tetragonal Ti2WIn in P4/mmm, #123, neutral antisite tungsten on the titanium sublattice (W_Ti), 32-atom cell, from the pure elements | HSE06 (remark: doubtful: it includes the strain energy of another functional's geometry) | formation energy: 1.00 eV
Sr2CoTcO6 in I4/m, (100) surface, 10.9 Å film | MACE-MPA-0 (machine-learned potential) (remark: not the ground state) | surface energy: 0.79 J/m²
hexagonal NbMoN2(11-20) in P6_3/mmc, #194, 7.2 Å film | LDA (remark: doubtful: it includes the strain energy of another functional's geometry) | surface energy: 3.21 J/m²
melilite-type Ba2CuGe2O7(100), 4.2 Å film | MACE-MPA-0 (machine-learned potential) | surface energy: 0.74 J/m²